Calculated properties

According to rev-vdW-DF2//r²SCAN+rVV10, the reaction [C5H6O2]H* + Hf(NMe2)4 → [C5H6O2]Hf(NMe2)3* + HNMe2 (Hf(NMe2)4 = tetrakis(dimethylamido)hafnium) at a full inhibitor layer of acetylacetone (enol) (bound by Hacac → C5H7O2* + ½ H2; 2.5 per nm²), less one molecule per cell, on clean ruthenium (0001) surface (supercell area of 1.57 nm²) (remark: not checked against measurements; a higher saddle may lie on the way; an unconfirmed saddle) has an ETS relative to the separated reactants of -0.58 eV and an ETS − EIS, with the adsorbed state as initial state (IS) of 0.24 eV.